Simulation summary

Calculations on MgGeAs2 [I-42d] with r²SCANh yield a theoretical min. direct gap of 1.71 eV, a calculated density of 4.18 g/cm³ and an energy relative to competing phases of 5 meV/atom.
With linear response in r²SCAN, we obtain for PrAg2Si2 [I4/mmm] a λep (r2SCAN, with any SOC correction) of 0.24.
With r2SCAN, we obtain for Tm4PdTl [F-43m] a formation energy of -0.55 eV per atom.
With r²SCAN+U, we obtain for PdCrSbO6 [P4_2nm] a bulk modulus B0 of 223 GPa.
Calculations on Mg2GeO4 [Fd-3m] with a photodiode's simulation (drift-diffusion, with HSE06's gap and AMSET on r²SCAN's bands) yield a bandwidth (BW) as a photodiode of 11.46 GHz, a bandwidth × quantum efficiency of 11.46 GHz, a saturation current density J_sat of 870.7 A/cm² and a QE (λ = 193 nm) of 100 %.
With AMSET without the carriers' screening of phonons (r²SCAN's bands fitted to HSE06's, with spin-orbit coupling), we obtain for ordered Mg0.25Zn0.75O [Cm] a relative contribution of polar optical phonons to hole scattering in the pure crystal at 900 K of 91 %, a p-type power factor anisotropy at 900 K (AMSET, best-axis peak over worst-axis value at the same doping) of 2.1, a p-type PF_max (AMSET, best axis, 900 K) of 8.7 μW/(cm K²), a σ (p = 10¹⁹ cm⁻³, 900 K, AMSET) of 1 S/cm and an AMSET-calculated mobility at 900 K for a hole concentration of 10¹⁹ cm⁻³ of 1 cm2/V·s.
With r2SCAN, we obtain for the (211) Hf2CuGe2 surface [P4/mbm] a specific surface energy of 1.39 J/m^2.
With r2SCAN, we obtain for Ca2PbGeN4 [Pmn2_1] a magnetization M of 0.00 μB/atom.
Calculations on Nd3Ga5SiO14 [P3] with r2SCAN (remark: 4f moments left out) yield a magnetization M of 0.00 μB/atom.
With phonons alone in r²SCAN, at 300 K, we obtain for Nb2GaC MAX phase [P63/mmc] a 300 K mean free path of conduction electrons of 6.0 nm and a phonon contribution to the electrical resistivity at 300 K of 23.64 μΩ cm.
With HSE06, we obtain for ordered Ag2Te0.5S2.5 [I4/m] a mean atomic volume of 19.6 Å³/atom.
With perturbation theory (r²SCAN), we obtain for Ba2AgInO4 [P4/mbm] (temperature: 600, bands: hse06, carriers: holes, doping: 19) an ε_inf specified in the AMSET settings of 4.5.
With r²SCANh, we obtain for AgCd2AlS4 [I-42m] an ion-clamped dielectric constant of 5.06, a minimum optical phonon frequency at q = 0 of 44 1/cm and a wavenumber of the highest vibrational mode at the Brillouin zone center with TO–LO splitting of 464 1/cm.
With r²SCANh, we obtain for ordered Ba0.5Sr0.5O [R-3m] a theoretical min. direct gap of 3.80 eV, a calculated density of 5.60 g/cm³ and an energy relative to competing phases of 23 meV/atom.
With r2SCAN, we obtain for Co5Ir [C2/m] a magnetization M of 1.75 μB/atom.
Calculations on the (210) RbLi2BO3 surface [Pnma] with r²SCAN+rVV10 yield a specific surface energy of 0.64 J/m^2.
With r²SCAN+rVV10, we obtain for RbLiMnTe2 [I-4m2] a bulk modulus B0 of 23 GPa.
With r²SCAN+U, we obtain for Hg2NiTeO6 [R-3] a magnetization M of 0.00 μB/atom.
With r2SCAN, we obtain for TiW3N4 [Pm-3m] an average interband ε2 from 800 to 2500 nm of 53.1, an average C_abs/V of a small sphere in water (λ = 700–1350 nm) of 0.78 μm² per μm³ and an average C_abs/V of a small sphere in water (λ = 400–700 nm) of 9.5 μm² per μm³.
With r2SCAN, we obtain for Y5Ir4Ge10 [P4/mbm] a bulk modulus B0 of 126 GPa.
Calculations on Li7NbO6 [P1] with r2SCAN yield a mean atomic volume of 8.9 Å³/atom.
Calculations on Ti4MoC4N [R-3m] with r²SCAN+rVV10 yield a ratio of the two largest principal plasma energies (smaller/larger) of 1, a solar absorptance of a flat surface of 47 %, a visible light transmission (VLT) at 10 nm film thickness of 38 %, a plasmonic FOM (−Re ε/Im ε) at 1064 nm of 0.82, a reflectance R at λ = 1064 nm of 72 % and a reflectivity difference ΔR between polarisations at λ = 1064 nm of 14 points.
Calculations on DyAuIn [P-62m] with r2SCAN yield a formation energy of -0.87 eV per atom.
With r2SCAN, we obtain for Hf2GeAs3 [P-4m2] a root mean square Fermi velocity of 6.06 10⁵ m/s, an a-axis plasma frequency of 4.68 eV, an ωp (E ∥ b) of 4.68 eV and a c-axis plasma frequency of 2.16 eV.
Calculations on Er7FeI12 [R-3] with r2SCAN yield a mean atomic volume of 36.8 Å³/atom.
Calculations on BiGaO4 [Cmmm] with HSE06 yield a formation energy of -1.17 eV per atom.
With optB86b-vdW, we obtain for SbTe5 [P2/m] a mean atomic volume of 31.8 Å³/atom.
Calculations on Ba2YInTe5 [Cmc2_1] with AMSET without the carriers' screening of phonons (r²SCAN's bands fitted to HSE06's, with spin-orbit coupling) yield a relative contribution of polar optical phonons to hole scattering in the pure crystal at 900 K of 98 %, a p-type power factor anisotropy at 900 K (AMSET, best-axis peak over worst-axis value at the same doping) of 3.0, a p-type PF_max (AMSET, best axis, 900 K) of 4.8 μW/(cm K²), a σ (p = 10¹⁹ cm⁻³, 900 K, AMSET) of 6 S/cm and an AMSET-calculated mobility at 900 K for a hole concentration of 10¹⁹ cm⁻³ of 4 cm2/V·s.
Calculations on Mn7Si3O14 [P2_1] with HSE06 yield a theoretical min. direct gap of 2.20 eV.
With HSE06+D3, we obtain for alpha-S [Fddd] a formation energy of 0.00 eV per atom. When S (monoclinic, P21/c) is measured, the formation enthalpy is 0.00301 eV/atom (298 K, relative to rhombic S).
With the Boltzmann equation for a metal (on r²SCAN's electron-phonon coupling, with PBEsol's spin-orbit correction), we obtain for Ti2TaAlC2 [P6_3/mmc] a 300 K mean free path of conduction electrons of 8.9 nm, a phonon contribution to the electrical resistivity at 300 K of 29.11 μΩ cm, a ρ(300 K) for 8 nm × 8 nm wire (r2SCAN, SOC-corrected where applicable) of 50.3 μΩ cm, a τ_Drude (300 K, r2SCAN, SOC-corrected where applicable) of 20.8 fs, a resistivity along the most resistive direction divided by that along the least resistive (r²SCAN, any spin-orbit correction included) of 1.08 and a minimum over directions of the phonon-limited resistivity ρ at 300 K (r2SCAN, with SOC correction if any) of 28.41 μΩ cm.
Calculations on Ag2MgSnSe4 [P-42m] with perturbation theory (r²SCAN) yield an ε_inf specified in the AMSET settings of 7.9.